Simulation summary

Formula & Space group & Case & Functional & Result \\
\hline
hexagonal AuPtCa$_2$P$_2$ & No. 187 & biaxially strained by +3% in the (001) plane & SevenNet-0 (machine-learned potential) & lowest optical phonon at the zone centre (negative if imaginary) 25.14 cm⁻¹ \\
monoclinic SnSi$_4$ & No. 12 & - & DFT (r2SCAN) & theoretical band gap 0.42 eV \\